Calculated properties

Formula	Symmetry	Case	Functional	Result
TaB(001)	Fm-3m	4.6-Å-thick slab	DFT (PBE)	average distance from each atom to its closest neighbor 2.314 Å; z_max − z_min of the slab's atomic positions 2.577 Å; minimum interatomic distance 2.314 Å
KCl	-	(110) slab, thickness ≈ 9 Å, Rb substituted for the outermost K	DFT (PBEsol)	average distance from each atom to its closest neighbor 3.090 Å; separation of the outermost nuclei along the surface normal 6.694 Å; nearest-neighbour separation between a substitutional atom and the host film 3.109 Å
RhLiRb2Cl6(10-10)	P-3m1	17.9-Å-thick slab	DFT (PBEsol)	average distance from each atom to its closest neighbor 2.557 Å; z_max − z_min of the slab's atomic positions 15.84 Å; minimum interatomic distance 2.342 Å
clinopyroxene MgGeO3	C2/c	(001) surface, 5.1 Å film	DFT (PBEsol)	average distance from each atom to its closest neighbor 1.818 Å; z_max − z_min of the slab's atomic positions 4.357 Å; minimum interatomic distance 1.699 Å
CdZn4S4Se	R3m	(11-20) surface, 7.8 Å film	DFT (PBEsol)	average distance from each atom to its closest neighbor 2.306 Å; z_max − z_min of the slab's atomic positions 6.640 Å; minimum interatomic distance 2.248 Å
AlNi(10-10)	R-3m	6.2-Å-thick slab	DFT (PBEsol)	average distance from each atom to its closest neighbor 2.408 Å; z_max − z_min of the slab's atomic positions 5.242 Å; minimum interatomic distance 2.379 Å
BiSbTe3	R3m	free-standing 2D crystal, layer number N = 1	r2SCAN+D3(BJ)	average distance from each atom to its closest neighbor 3.053 Å; separation of the outermost nuclei along the surface normal 7.471 Å; unit-cell parameter a 4.316 Å
Al4InGaTe3Se3	-	sheet	r2SCAN meta-GGA	average distance from each atom to its closest neighbor 2.513 Å; separation of the outermost nuclei along the surface normal 5.273 Å; unit-cell parameter a 6.851 Å; lattice parameter b 6.859 Å; mean nearest-neighbour (NN) distance of indium for a coordination number of 4 2.745 Å; mean nearest-neighbour (NN) distance of aluminum for a coordination number of 4 2.560 Å
PbHgBa(001)	C2/m	6.1-Å-thick slab	DFT (PBEsol)	average distance from each atom to its closest neighbor 3.191 Å; z_max − z_min of the slab's atomic positions 3.739 Å; minimum interatomic distance 3.036 Å
Al3N2As(100)	Imm2	8.2-Å-thick slab	DFT (PBE)	average distance from each atom to its closest neighbor 1.969 Å; z_max − z_min of the slab's atomic positions 8.029 Å; minimum interatomic distance 1.815 Å
PdPtGeSi(100)	Pmn2_1	3.6-Å-thick slab	DFT (PBE)	average distance from each atom to its closest neighbor 2.441 Å; z_max − z_min of the slab's atomic positions 2.933 Å; minimum interatomic distance 2.397 Å
HfC	-	(001) slab, thickness ≈ 12 Å, Zr substituted for the outermost Hf	DFT (PBE)	average distance from each atom to its closest neighbor 2.291 Å; separation of the outermost nuclei along the surface normal 9.330 Å; nearest-neighbour separation between a substitutional atom and the host film 2.254 Å
ordered Hf0.5Zr0.5C(11-20)	P-6m2	5.0-Å-thick slab	DFT (PBEsol)	average distance from each atom to its closest neighbor 2.189 Å; z_max − z_min of the slab's atomic positions 3.261 Å; minimum interatomic distance 2.143 Å
chalcopyrite AgGaSe2	I-42d	(110) surface, 6.3 Å film	DFT (PBEsol)	average distance from each atom to its closest neighbor 2.423 Å; z_max − z_min of the slab's atomic positions 4.987 Å; minimum interatomic distance 2.331 Å
TiSi2	-	(001) slab, thickness ≈ 8 Å, Nb substituted for the outermost Ti	DFT (PBEsol)	average distance from each atom to its closest neighbor 2.535 Å; separation of the outermost nuclei along the surface normal 6.494 Å; nearest-neighbour separation between a substitutional atom and the host film 2.532 Å
ordered Hg0.5Zn0.5Se(11-20)	R3m	8.3-Å-thick slab	r2SCAN meta-GGA	average distance from each atom to its closest neighbor 2.468 Å; z_max − z_min of the slab's atomic positions 7.087 Å; minimum interatomic distance 2.402 Å
Bi5SbTe9	Cm	sheet, 2 layers	PBE+D3(BJ)	average distance from each atom to its closest neighbor 3.068 Å; separation of the outermost nuclei along the surface normal 17.67 Å; avg. interlayer spacing 10.15 Å
BeSnP2	I-42d	(110) surface, 7.6 Å film	DFT (PBEsol)	average distance from each atom to its closest neighbor 2.223 Å; z_max − z_min of the slab's atomic positions 6.249 Å; minimum interatomic distance 2.111 Å
Fe2Si(10-10)	P-3m1	6.8-Å-thick slab	DFT (PBE)	average distance from each atom to its closest neighbor 2.368 Å; z_max − z_min of the slab's atomic positions 5.645 Å; minimum interatomic distance 2.335 Å
VAlSe2Te2	Pm	free-standing 2D crystal, layer number N = 1	PBE+D3(BJ)	average distance from each atom to its closest neighbor 2.556 Å; separation of the outermost nuclei along the surface normal 3.368 Å; unit-cell parameter a 3.326 Å; lattice parameter b 6.558 Å
AlMg(10-10)	R-3m	8.8-Å-thick slab	DFT (PBE)	average distance from each atom to its closest neighbor 2.875 Å; z_max − z_min of the slab's atomic positions 7.867 Å; minimum interatomic distance 2.824 Å
SnO2	P3121	(0001) surface, 6.3 Å film	DFT (PBEsol)	average distance from each atom to its closest neighbor 1.978 Å; z_max − z_min of the slab's atomic positions 3.133 Å; minimum interatomic distance 1.929 Å
LaPtGe	I41md	(110) surface, 7.6 Å film	DFT (PBE)	average distance from each atom to its closest neighbor 2.677 Å; z_max − z_min of the slab's atomic positions 6.099 Å; minimum interatomic distance 2.445 Å
Ga2InAs3(11-20)	P3m1	6.3-Å-thick slab	DFT (PBE)	average distance from each atom to its closest neighbor 2.516 Å; z_max − z_min of the slab's atomic positions 4.910 Å; minimum interatomic distance 2.469 Å
ScPdZn	Cmcm	(100) surface, 6.4 Å film	DFT (PBEsol)	average distance from each atom to its closest neighbor 2.635 Å; z_max − z_min of the slab's atomic positions 4.133 Å; minimum interatomic distance 2.598 Å
In2S3(10-11)	R-3c	8.2-Å-thick slab	DFT (PBE)	average distance from each atom to its closest neighbor 2.571 Å; z_max − z_min of the slab's atomic positions 5.999 Å; minimum interatomic distance 2.541 Å
InHg2AgY4(11-20)	R-3m	10.3-Å-thick slab	r2SCAN meta-GGA	average distance from each atom to its closest neighbor 3.118 Å; z_max − z_min of the slab's atomic positions 8.495 Å; minimum interatomic distance 2.992 Å
RuNi	R-3m	(10-10) surface, 5.3 Å film	DFT (PBE)	average distance from each atom to its closest neighbor 2.501 Å; z_max − z_min of the slab's atomic positions 4.377 Å; minimum interatomic distance 2.431 Å
NiPdCoSi6(100)	Imm2	5.7-Å-thick slab	r2SCAN meta-GGA	average distance from each atom to its closest neighbor 2.314 Å; z_max − z_min of the slab's atomic positions 3.933 Å; minimum interatomic distance 2.268 Å
Al2Ga2P3Cl3	-	(100) slab, thickness ≈ 10 Å, indices referred to the ordered cell, Sb substituted for the outermost P	DFT (PBEsol)	average distance from each atom to its closest neighbor 2.372 Å; separation of the outermost nuclei along the surface normal 9.276 Å; nearest-neighbour separation between a substitutional atom and the host film 2.635 Å
Cr2Ti3N5(100)	C2/m	12.8-Å-thick slab	DFT (PBEsol)	average distance from each atom to its closest neighbor 1.959 Å; z_max − z_min of the slab's atomic positions 11.67 Å; minimum interatomic distance 1.767 Å
Ca4SiGe	P4/mmm	(101) surface, 12.3 Å film	DFT (PBEsol)	average distance from each atom to its closest neighbor 3.072 Å; z_max − z_min of the slab's atomic positions 10.24 Å; minimum interatomic distance 3.058 Å